Simulation summary

formula & space group & case & functional & remark & Nb 3d core-level binding energy shift relative to substitutional Nb on the Zr site in charge state +1 [eV] \\
\hline
monoclinic ZrO2 & P21/c & Nb on Zr's site next to a vacancy of O, charge +1, on the O site with 3 Zr at 2.05 to 2.16 Å, atom: Nb with 6 O at 1.90 to 2.31 Å, part of the defect & HSE06 ΔSCF on r²SCAN geometries & such values missed their lab check, which had only other elements & -1.97 \\